Calculated properties

crystal & space group & functional & formation energy [eV atom⁻¹] \\
\hline
PdCu3 & P63/mmc & DFT (r2SCAN) & -0.09 \\
NaCd2ScHf2S8 & P2221 & r2SCAN+rVV10 & -1.54 \\
MnFeCo2Ni2GaGe & P-4m2 & DFT (r2SCAN) & -0.28 \\
Zn3InGaO6 & R3m & DFT (r2SCAN) & -1.79 \\
K2Mo3O10 (potassium trimolybdate) & C2/c & r2SCAN0 & -2.13 \\
Si31P2Se32S31 & P1 & vdW-DF3-opt2 & -0.48 \\
CdSnF6 & R-3 & r2SCAN+rVV10 & -2.68 \\
L12 Ag3Au & Pm-3m & DFT (r2SCAN) & -0.06 \\